First-principles data

crystal; space group; method; bulk elastic modulus [GPa]
HgBa2O2Br2; #12; PBEsol; 38
AuIn2AlO6; #2; HSE06; 179
ZnCu2Cl4; #111; LDA; 37
CdAg2GeSe2Te2; #42; PBEsol; 51
Cd4Cu4As3P; I4mm; PBEsol; 91
Cd3MgS2Se2; #166; PET-OMAD-S (machine-learned potential); 73
BiLi9Sb2; #71; LDA; 36
NaIrSe2; R3m; PET-MAD-S 1.6 (machine-learned potential); 61
Zr6CuSn; Pm-3; PET-OMat-S (machine-learned potential); 100
Mo2ZrHfSi2; #107; PBEsol; 182
Ga2MgSe4; #121; PBEsol; 39
RhTa; #129; PET-OMat-S (machine-learned potential); 206
Sn2NiLaGe; #107; MACE-MPA-0 (machine-learned potential); 69
InAgSeS; #6; PBEsol; 54
RuKF6; #149; PBEsol; 11
MoSc2B6; #191; PBEsol; 242